| Compound | Symmetry | Method | Bulk modulus [GPa] |
|---|---|---|---|
| trigonal CdHgZnTe₃ | P3m1 | Stillinger-Weber (force field) | 46 |